Computed values

Within scalar-relativistic r2SCAN, an isolated pair of neutral Cl and Ge atoms (lowest electronic state found) is found to have a ΔE from the lowest to the next-lowest electronic configuration found at R = 0.2 Å of 0.69 eV, a ΔE from the lowest to the next-lowest electronic configuration found at R = 0.35 Å of 0.63 eV, a ΔE from the lowest to the next-lowest electronic configuration found at R = 0.4 Å of 0.57 eV, a ΔE from the lowest to the next-lowest electronic configuration found at R = 0.45 Å of 0.01 eV, a ΔE from the lowest to the next-lowest electronic configuration found at R = 0.5 Å of 0.27 eV and a ΔE from the lowest to the next-lowest electronic configuration found at R = 0.6 Å of 0.07 eV.
Within scalar-relativistic r2SCAN, a neutral C atom interacting with a neutral Y atom in vacuum (lowest-energy electronic state found) is found to have a ΔE from the lowest to the next-lowest electronic configuration found at R = 0.7 Å of 0.38 eV, a ΔE from the lowest to the next-lowest electronic configuration found at R = 0.8 Å of 0.59 eV, a ΔE from the lowest to the next-lowest electronic configuration found at R = 0.9 Å of 0.76 eV and a ΔE from the lowest to the next-lowest electronic configuration found at R = 1 Å of 0.96 eV.
a neutral Na atom interacting with a neutral Ba atom in vacuum (lowest-energy electronic state found) was studied in scalar-relativistic r2SCAN, where its ΔE from the lowest to the next-lowest electronic configuration found at R = 3.5 Å equals 0.28 eV.
Within scalar-relativistic r2SCAN, a neutral Nb atom interacting with a neutral Rh atom in vacuum (lowest-energy electronic state found) is found to have a ΔE from the lowest to the next-lowest electronic configuration found at R = 0.35 Å of 0.14 eV, a ΔE from the lowest to the next-lowest electronic configuration found at R = 0.4 Å of 0.10 eV, a ΔE from the lowest to the next-lowest electronic configuration found at R = 0.45 Å of 0.33 eV, a ΔE from the lowest to the next-lowest electronic configuration found at R = 0.5 Å of 0.08 eV, a ΔE from the lowest to the next-lowest electronic configuration found at R = 0.6 Å of 0.32 eV and a ΔE from the lowest to the next-lowest electronic configuration found at R = 0.7 Å of 0.10 eV.
a neutral He atom interacting with a neutral Ar atom in vacuum (lowest-energy electronic state found) was studied in scalar-relativistic r2SCAN, where its ΔE from the lowest to the next-lowest electronic configuration found at R = 0.05 Å equals 0.86 eV, its ΔE from the lowest to the next-lowest electronic configuration found at R = 0.07 Å equals 0.68 eV, its ΔE from the lowest to the next-lowest electronic configuration found at R = 0.1 Å equals 0.35 eV, its ΔE from the lowest to the next-lowest electronic configuration found at R = 0.125 Å equals 0.57 eV, its ΔE from the lowest to the next-lowest electronic configuration found at R = 0.25 Å equals 0.98 eV and its ΔE from the lowest to the next-lowest electronic configuration found at R = 0.7 Å equals 0.96 eV.
Within scalar-relativistic r2SCAN, a neutral Li atom interacting with a neutral Rh atom in vacuum (lowest-energy electronic state found) is found to have a ΔE from the lowest to the next-lowest electronic configuration found at R = 2 Å of 0.44 eV.
a neutral He atom interacting with a neutral Al atom in vacuum (lowest-energy electronic state found) was studied in scalar-relativistic r2SCAN, where its ΔE from the lowest to the next-lowest electronic configuration found at R = 0.07 Å equals 0.96 eV, its ΔE from the lowest to the next-lowest electronic configuration found at R = 0.1 Å equals 0.69 eV, its ΔE from the lowest to the next-lowest electronic configuration found at R = 0.125 Å equals 0.68 eV, its ΔE from the lowest to the next-lowest electronic configuration found at R = 0.15 Å equals 0.75 eV, its ΔE from the lowest to the next-lowest electronic configuration found at R = 0.2 Å equals 0.92 eV and its ΔE from the lowest to the next-lowest electronic configuration found at R = 0.3 Å equals 0.99 eV.
Within scalar-relativistic r2SCAN, a neutral F atom interacting with a neutral Mg atom in vacuum (lowest-energy electronic state found) is found to have a ΔE from the lowest to the next-lowest electronic configuration found at R = 0.1 Å of 0.12 eV, a ΔE from the lowest to the next-lowest electronic configuration found at R = 0.25 Å of 0.42 eV, a ΔE from the lowest to the next-lowest electronic configuration found at R = 0.3 Å of 0.59 eV, a ΔE from the lowest to the next-lowest electronic configuration found at R = 0.35 Å of 0.41 eV, a ΔE from the lowest to the next-lowest electronic configuration found at R = 0.4 Å of 0.11 eV and a ΔE from the lowest to the next-lowest electronic configuration found at R = 0.45 Å of 0.21 eV.
Within scalar-relativistic r2SCAN, a neutral Te atom interacting with a neutral Tl atom in vacuum (lowest-energy electronic state found) is found to have a ΔE from the lowest to the next-lowest electronic configuration found at R = 2.4 Å of 0.64 eV.
a neutral S atom interacting with a neutral Fe atom in vacuum (lowest-energy electronic state found) was studied in scalar-relativistic r2SCAN, where its ΔE from the lowest to the next-lowest electronic configuration found at R = 0.4 Å equals 0.38 eV, its ΔE from the lowest to the next-lowest electronic configuration found at R = 0.45 Å equals 0.48 eV, its ΔE from the lowest to the next-lowest electronic configuration found at R = 0.7 Å equals 0.28 eV, its ΔE from the lowest to the next-lowest electronic configuration found at R = 1 Å equals 0.79 eV, its ΔE from the lowest to the next-lowest electronic configuration found at R = 1.1 Å equals 0.48 eV and its ΔE from the lowest to the next-lowest electronic configuration found at R = 1.2 Å equals 0.36 eV.
Within scalar-relativistic r2SCAN, a neutral Li atom interacting with a neutral Zn atom in vacuum (lowest-energy electronic state found) is found to have a ΔE from the lowest to the next-lowest electronic configuration found at R = 1.3 Å of 0.81 eV, a ΔE from the lowest to the next-lowest electronic configuration found at R = 1.4 Å of 0.67 eV, a ΔE from the lowest to the next-lowest electronic configuration found at R = 1.5 Å of 0.53 eV, a ΔE from the lowest to the next-lowest electronic configuration found at R = 1.6 Å of 0.38 eV, a ΔE from the lowest to the next-lowest electronic configuration found at R = 1.8 Å of 0.08 eV and a ΔE from the lowest to the next-lowest electronic configuration found at R = 2 Å of 0.20 eV.
a neutral Ti atom interacting with a neutral Ru atom in vacuum (lowest-energy electronic state found) was studied in scalar-relativistic r2SCAN, where its ΔE from the lowest to the next-lowest electronic configuration found at R = 1.2 Å equals 0.99 eV, its ΔE from the lowest to the next-lowest electronic configuration found at R = 1.3 Å equals 0.86 eV, its ΔE from the lowest to the next-lowest electronic configuration found at R = 1.4 Å equals 0.86 eV and its ΔE from the lowest to the next-lowest electronic configuration found at R = 1.5 Å equals 0.95 eV.
a neutral Si atom interacting with a neutral Au atom in vacuum (lowest-energy electronic state found) was studied in scalar-relativistic r2SCAN, where its ΔE from the lowest to the next-lowest electronic configuration found at R = 0.25 Å equals 0.64 eV, its ΔE from the lowest to the next-lowest electronic configuration found at R = 0.35 Å equals 0.21 eV, its ΔE from the lowest to the next-lowest electronic configuration found at R = 0.5 Å equals 0.57 eV, its ΔE from the lowest to the next-lowest electronic configuration found at R = 0.7 Å equals 0.59 eV, its ΔE from the lowest to the next-lowest electronic configuration found at R = 0.8 Å equals 0.51 eV and its ΔE from the lowest to the next-lowest electronic configuration found at R = 1.1 Å equals 0.51 eV.
a neutral K atom interacting with a neutral Ba atom in vacuum (lowest-energy electronic state found) was studied in scalar-relativistic r2SCAN, where its ΔE from the lowest to the next-lowest electronic configuration found at R = 1.8 Å equals 0.09 eV, its ΔE from the lowest to the next-lowest electronic configuration found at R = 2 Å equals 0.14 eV, its ΔE from the lowest to the next-lowest electronic configuration found at R = 2.2 Å equals 0.38 eV, its ΔE from the lowest to the next-lowest electronic configuration found at R = 2.4 Å equals 0.29 eV, its ΔE from the lowest to the next-lowest electronic configuration found at R = 2.6 Å equals 0.19 eV and its ΔE from the lowest to the next-lowest electronic configuration found at R = 2.8 Å equals 0.18 eV.
an isolated pair of neutral Zr and I atoms (lowest electronic state found) was studied in scalar-relativistic r2SCAN, where its ΔE from the lowest to the next-lowest electronic configuration found at R = 1.5 Å equals 0.74 eV, its ΔE from the lowest to the next-lowest electronic configuration found at R = 1.6 Å equals 0.06 eV, its ΔE from the lowest to the next-lowest electronic configuration found at R = 1.8 Å equals 0.14 eV, its ΔE from the lowest to the next-lowest electronic configuration found at R = 2 Å equals 0.13 eV, its ΔE from the lowest to the next-lowest electronic configuration found at R = 2.2 Å equals 0.06 eV and its ΔE from the lowest to the next-lowest electronic configuration found at R = 2.4 Å equals 0.02 eV.
a neutral Cl atom interacting with a neutral Rh atom in vacuum (lowest-energy electronic state found) was studied in scalar-relativistic r2SCAN, where its ΔE from the lowest to the next-lowest electronic configuration found at R = 2 Å equals 0.09 eV.
a neutral Cr atom interacting with a neutral Au atom in vacuum (lowest-energy electronic state found) was studied in scalar-relativistic r2SCAN, where its ΔE from the lowest to the next-lowest electronic configuration found at R = 0.7 Å equals 0.98 eV, its ΔE from the lowest to the next-lowest electronic configuration found at R = 0.8 Å equals 0.17 eV, its ΔE from the lowest to the next-lowest electronic configuration found at R = 0.9 Å equals 0.13 eV, its ΔE from the lowest to the next-lowest electronic configuration found at R = 1 Å equals 0.98 eV, its ΔE from the lowest to the next-lowest electronic configuration found at R = 1.1 Å equals 0.55 eV and its ΔE from the lowest to the next-lowest electronic configuration found at R = 1.2 Å equals 0.03 eV.
a neutral O atom interacting with a neutral As atom in vacuum (lowest-energy electronic state found) was studied in scalar-relativistic r2SCAN, where its ΔE from the lowest to the next-lowest electronic configuration found at R = 0.45 Å equals 0.47 eV, its ΔE from the lowest to the next-lowest electronic configuration found at R = 0.6 Å equals 0.17 eV and its ΔE from the lowest to the next-lowest electronic configuration found at R = 0.8 Å equals 0.81 eV.
Within scalar-relativistic r2SCAN, an isolated pair of neutral Ag and Hf atoms (lowest electronic state found) is found to have a ΔE from the lowest to the next-lowest electronic configuration found at R = 1 Å of 0.76 eV, a ΔE from the lowest to the next-lowest electronic configuration found at R = 1.1 Å of 0.50 eV, a ΔE from the lowest to the next-lowest electronic configuration found at R = 1.2 Å of 0.14 eV, a ΔE from the lowest to the next-lowest electronic configuration found at R = 1.3 Å of 0.03 eV, a ΔE from the lowest to the next-lowest electronic configuration found at R = 1.4 Å of 0.02 eV and a ΔE from the lowest to the next-lowest electronic configuration found at R = 1.5 Å of 0.02 eV.
Within scalar-relativistic r2SCAN, a neutral Cl atom interacting with a neutral Ti atom in vacuum (lowest-energy electronic state found) is found to have a ΔE from the lowest to the next-lowest electronic configuration found at R = 1.6 Å of 0.31 eV, a ΔE from the lowest to the next-lowest electronic configuration found at R = 1.8 Å of 0.01 eV and a ΔE from the lowest to the next-lowest electronic configuration found at R = 2 Å of 0.01 eV.
Within scalar-relativistic r2SCAN, an isolated pair of neutral F and Hg atoms (lowest electronic state found) is found to have a ΔE from the lowest to the next-lowest electronic configuration found at R = 0.8 Å of 0.58 eV, a ΔE from the lowest to the next-lowest electronic configuration found at R = 0.9 Å of 0.72 eV, a ΔE from the lowest to the next-lowest electronic configuration found at R = 1 Å of 0.65 eV and a ΔE from the lowest to the next-lowest electronic configuration found at R = 1.1 Å of 0.32 eV.
Within scalar-relativistic r2SCAN, a neutral Cr atom interacting with a neutral Zr atom in vacuum (lowest-energy electronic state found) is found to have a ΔE from the lowest to the next-lowest electronic configuration found at R = 0.3 Å of 0.80 eV, a ΔE from the lowest to the next-lowest electronic configuration found at R = 0.35 Å of 0.91 eV, a ΔE from the lowest to the next-lowest electronic configuration found at R = 0.5 Å of 0.32 eV, a ΔE from the lowest to the next-lowest electronic configuration found at R = 0.7 Å of 0.64 eV, a ΔE from the lowest to the next-lowest electronic configuration found at R = 0.8 Å of 0.81 eV and a ΔE from the lowest to the next-lowest electronic configuration found at R = 1.3 Å of 0.84 eV.
Within scalar-relativistic r2SCAN, an isolated pair of neutral Nb and Sb atoms (lowest electronic state found) is found to have a ΔE from the lowest to the next-lowest electronic configuration found at R = 1.4 Å of 0.02 eV, a ΔE from the lowest to the next-lowest electronic configuration found at R = 1.5 Å of 0.82 eV, a ΔE from the lowest to the next-lowest electronic configuration found at R = 1.8 Å of 0.32 eV, a ΔE from the lowest to the next-lowest electronic configuration found at R = 2 Å of 0.49 eV, a ΔE from the lowest to the next-lowest electronic configuration found at R = 2.2 Å of 0.72 eV and a ΔE from the lowest to the next-lowest electronic configuration found at R = 2.4 Å of 0.61 eV.
a neutral Zn atom interacting with a neutral Ba atom in vacuum (lowest-energy electronic state found) was studied in scalar-relativistic r2SCAN, where its ΔE from the lowest to the next-lowest electronic configuration found at R = 0.3 Å equals 0.69 eV, its ΔE from the lowest to the next-lowest electronic configuration found at R = 0.35 Å equals 0.75 eV, its ΔE from the lowest to the next-lowest electronic configuration found at R = 0.4 Å equals 0.69 eV, its ΔE from the lowest to the next-lowest electronic configuration found at R = 0.6 Å equals 0.07 eV, its ΔE from the lowest to the next-lowest electronic configuration found at R = 0.7 Å equals 0.08 eV and its ΔE from the lowest to the next-lowest electronic configuration found at R = 0.8 Å equals 0.48 eV.